[hybrid DFT (HSE06)] ZnSnSbP (space group Cc), (001) surface, ending in half a plane of SbP over ZnSn, from the bulk band edges: ionization potential = 5.0 eV
[r2SCAN+U] Ba₂Ti₆O₁₃ (space group #12), (100) surface plane, Ba termination above O, from the bulk band edges: ionization potential = 3.0 eV